Calculated properties

a-InGaZnO4 at a low density of 5.24 g/cm³, O atom (neighbours Zn at 2.00 Å (which has 3 O), In at 2.19 Å (6 O), In at 2.30 Å (5 O), In at 2.41 Å (5 O); 2.95 Å from the defect) at an O vacancy (charge +1; the missing O was bonded to 1 In and 2 Zn; nearest metals Zn at 2.1 Å, Zn at 2.2 Å, In at 2.2 Å, Zn at 3.5 Å and In at 5.0 Å) / LAK on r2SCAN geometries (remark: not checked against measurements; a learned potential made the glass; this form is never the stable one in HSE06) / ¹⁷O isotropic hyperfine coupling constant -119 MHz / principal ¹⁷O HFCC (smallest in magnitude) -107 MHz / oxygen-17 principal hyperfine parameter A of intermediate magnitude -107 MHz / oxygen-17 principal hyperfine parameter A of largest magnitude -143 MHz
dried a-SiO2 with strained, exposed Si atoms and 1.4 free OH groups per nm², C atom (bonded to 3 H and O) of intact adsorbed SiMe3(OMe), at a coverage of 0.69/nm² / r2SCAN ΔSCF on r2SCAN+rVV10 geometries (remark: its lab check passed, but had no case like this; one small patch, and a learned potential made the glass; the surface is metastable, as it has a lower form) / C 1s BE (vs. E_vac of the adsorbate-free surface, one-point calibration to experiment) 293.20 eV